DFT results

When nitrogen dioxide (NO2) [P-1, no. 2] (external pressure of 4 GPa) is calculated with HSE06+D3, the longest center-to-vertex distance in the O coordination polyhedron is 1.188 angstrom.
We ran DFT (r2SCAN) on niobium monoxide (NbO) [Pm-3m, no. 221] (under biaxial strain of +3% in the (110) plane, other dimensions fixed) and found that its density of states within about 0.2 eV of the Fermi energy is 0.364 states/eV per atom, its energy difference ΔE with respect to the unstrained lattice is 39.92 meV per atom and its mean in-plane stress (negative in compression) is 15.89 GPa.
We ran N12 on ZnZr2Ag2 [I4/mmm, no. 139] and found that its V/N is 18.5 Å³/atom.
We ran hybrid DFT (HSE06) on B4N3As [P3m1] (-1.2% biaxial strain in the (0001) plane) and found that its calculated bandgap energy is 0.00 eV.
When LiIBr2 [P63/mmc] (+2% uniaxial strain along [1-100]) is calculated with DFT (r2SCAN), the mean strain normal to the load axis is -0.387 %.
We ran WC on GaAuTi [F-43m, no. 216] and found that its calculated minimum direct band gap is 0.893 eV.
When Cd2RbCsP2 [P-3m1, no. 164] is calculated with hybrid DFT (HSE06), the calculated minimum direct band gap is 0.871 eV.
We ran DFT (LDA) on BiCa4Se2I [I4/mmm, no. 139] and found that its directionally averaged hole effective mass (harmonic mean) is 0.351 m₀, its GH is 29.07 GPa, its VRH-averaged elastic modulus E is 71.45 GPa, its stiffness matrix element C11 is 106.8 GPa and its stiffness matrix element C12 is 14.52 GPa.
We ran RS-DDH on SnMg6S8 [Fm-3m, no. 225] and found that its calculated bandgap energy is 2.77 eV.
When Hf2Cl4IBr3 [P1, no. 1] is calculated with rVV10 (remark: doubtful), the effective mass of electrons is 1.51 m₀.
When InZnRh2 [P4/mmm, no. 123] is calculated with DFT (r2SCAN), the wavenumber of the lowest-lying optical phonon at the Brillouin zone centre (negative if imaginary) is 132.4 1/cm.
We ran HSE03+SOC on Rb4SSe [P4/mmm] and found that its calculated minimum direct band gap is 2.505 eV, its GH is 7.45 GPa, its VRH-averaged elastic modulus E is 19.29 GPa, its stiffness matrix element C11 is 25.15 GPa, its stiffness matrix element C12 is 12.33 GPa and its stiffness matrix element C13 is 9.45 GPa.
When Sc2C3N6 [R-3c, no. 167] is calculated with MS-PBEl, the V/N is 14.0 Å³/atom.
We ran vdW-DF-cx on ZnAu2GeS4 [I-42m, no. 121] and found that its ΔHf is -0.24 eV per atom.
When delafossite CuAlO2 [R-3m] is calculated with vdW-DF, the calculated bandgap energy is 2.09 eV.
When Ti2HfS6 [P-31m, no. 162] (-1.5% (0001) biaxial strain) is calculated with HLE16, the calculated minimum direct band gap is 0.737 eV.
We ran GAM on Al2ZnCu3 [P4/mmm, no. 123] and found that its density of states within about 0.2 eV of the Fermi energy is 0.216 states/eV per atom, its stiffness matrix element C11 is 99.01 GPa, its stiffness matrix element C12 is 98.28 GPa, its stiffness matrix element C13 is 111.7 GPa, its stiffness matrix element C33 is 123.5 GPa and its stiffness matrix element C44 is 120.3 GPa.
We ran PET-OMAD-S (machine-learned potential) on Bi2NbHf3P2 [P3m1, no. 156] and found that its V/N is 20.3 Å³/atom.
We ran PET-OMAD-S (machine-learned potential) on Heusler InCu2Y [Fm-3m, no. 225] and found that its GH is 36.75 GPa, its VRH-averaged elastic modulus E is 97.09 GPa, its stiffness matrix element C11 is 128.1 GPa, its stiffness matrix element C12 is 71.52 GPa, its stiffness matrix element C44 is 43.79 GPa and its Poisson's ratio (Voigt–Reuss–Hill average) is 0.321.
When CrY2N [C2/m, no. 12] is calculated with HSEsol, the density of states within about 0.4 eV of the Fermi energy is 0.430 states/eV per atom, the spin polarisation near the Fermi level is -2.72 % and the max. atomic spin moment ms is 4.322 μ_B.
We ran DFT (r2SCAN) on Cu2Ti3 [I4/mmm, no. 139] and found that its density of states within about 0.2 eV of the Fermi energy is 1.038 states/eV per atom.
We ran DFT (PBEsol) on gallium niobate (GaNbO4) [P2/c, no. 13] and found that its ΔHf is -2.39 eV per atom.
We ran DFT (r2SCAN) on ScTiCu [P4/nmm] and found that its density of states within about 0.2 eV of the Fermi energy is 1.249 states/eV per atom, its direction-averaged Drude plasma frequency is 3.860 eV, its free-carrier plasma energy in the ab plane is 4.264 eV, its c-axis Drude plasma frequency is 2.887 eV, its ρ × λ (directional average) is 9.076 10⁻¹⁶ Ω m² and its in-plane ρλ product is 7.894 10⁻¹⁶ Ω m².
When CoMoN2 [P63/mmc] (on the lattice of CdMoN2) is calculated with DFT (r2SCAN), the density of states within about 0.2 eV of the Fermi energy is 0.212 states/eV per atom, the spin polarisation near the Fermi level is -75.63 % and the max. atomic spin moment ms is 2.557 μ_B.
When Ru3Cu3NbTa [P4mm, no. 99] (keeping the TaNbCu3Al3 lattice) is calculated with DFT (r2SCAN), the calculated bandgap energy is 0.00 eV.
When SiSn [Pmma, no. 51] (+2.4% (001) biaxial strain) is calculated with DFT (r2SCAN), the longest center-to-vertex distance in the Si coordination polyhedron is 2.624 angstrom and the strain component in the direction normal to (001) is -1.955 %.
We ran DFT (LDA) on PdRhTi4 [P4/mmm, no. 123] (remark: doubtful: it includes the strain energy of another functional's geometry) and found that its ΔHf is -0.54 eV per atom.
When CdGa3Ba [I4mm, no. 107] is calculated with DFT (PBEsol), the density of states within about 0.2 eV of the Fermi energy is 0.427 states/eV per atom.
When MoP2 [C2/m] (at 12 GPa) is calculated with DFT (LDA), the V/N is 13.4 Å³/atom.
We ran DFT (PBEsol) on CdBaPH [P6_3mc, no. 186] and found that its stiffness matrix element C33 is 77.54 GPa, its stiffness matrix element C44 is 37.01 GPa, its Poisson's ratio (Voigt–Reuss–Hill average) is 0.225, its vL (polycrystal) is 4.249 km/s, its S-wave velocity of the polycrystalline material is 2.532 km/s and its Debye temperature (elastic) is 296.8 K.
When Zn3HgTe3S [Cm, no. 8] is calculated with PET-OMAD-S (machine-learned potential), the V/N is 27.2 Å³/atom.
We ran DFT (r2SCAN) on Ac2NOCl [I-4m2] and found that its max. Γ phonon freq. (computed cell) is 579.4 1/cm.